| Formula | Space group | Case | Functional | Remark | a_iso(¹¹B) [MHz] | ¹¹B anisotropic hyperfine constant b (A∥ = a + 2b) [MHz] | ¹¹B nuclear quadrupole coupling eQV_zz/h [MHz] | Voronoi spin population of the atom [electrons] |
|---|---|---|---|---|---|---|---|---|
| BN (boron nitride) | F-43m, #216 | O substitutional on N adjacent to a B vacancy, charge +1, spin 3/2, about C3v symmetry, nucleus: B with 4 N at 1.53 to 1.57 Å, 1.53 Å from the atom with the most spin, mean of 6 alike | DD-PBE0 on HSE06 geometries | a state with opposed spins is lower; not HSE06's ground state | -7.18 | 1.10 | 0.25 | -0.006 |